DFT results

Formula, Symmetry, System, Method, Remark, Work function [eV]
C16 Al2Cu(101), -, 7.5 Å thin film, DFT-LDA, -, 4.70
Al2 Pd1, -, "(110)-oriented film, thickness: approx. 15 Å", r²SCAN, -, 4.53
Al1 Ir1 Lu1(10-10), "P-62m, no. 189", 17.9 Å thin film, GGA-PBEsol, -, 3.39
Ge2 Te3, -, freestanding sheet, BLYP, -, 5.02
Mo1 Ta3(110), "Imma, no. 74", 7.9 Å thin film, GGA-PBEsol, -, 4.04
B2 Fe2 Gd1(100), "I4/mmm, no. 139", 7.2 Å thin film, r²SCAN, -, 4.29
Nb1 Sb1 Ti2, -, "(110)-oriented film, roughly 10 angstroms thick, using the ordered phase's crystallographic axes, outermost antimony atoms replaced by phosphorus", GGA-PBEsol, -, 4.09
Pd2 Sn1 Ti1, -, "(100)-oriented film, approximately 8 Å in thickness, {110}-oriented in the parent tetragonal frame, rhodium in place of the outermost palladium", HISS, doubtful, 4.10
Mo1 Se4 Ta1, "Pmma, no. 51", "freestanding sheet, 2 ML", rVV10, -, 5.56
Nb1 O4 V1(010), "Cmm2, no. 35", 10.0 Å thin film, r²SCAN, -, 5.00
Y3Rh2NiIn3, P-62m, "(10-10) surface, 6.4 Å film", DFT-LDA, -, 3.08
Ga1 Pt2 Zr2(100), "C2/c, no. 15", 13.3 Å thin film, HSEsol, -, 3.95
Ge1 Hf1 Te1, -, "(100)-oriented film, t ≈ 10 Å, outermost Ge atoms replaced with Si", r²SCAN, -, 4.48
Cu5 Rh1(010), "C2/m, no. 12", 7.3 Å thin film, GAM, -, 4.49
Ga3 La1 Pt1(100), "I4mm, no. 107", 4.3 Å thin film, r²SCAN, -, 4.12
Ga1 Rh2 Si1 Y1(100), "P4/nmm, no. 129", 4.1 Å thin film, AM05, -, 3.83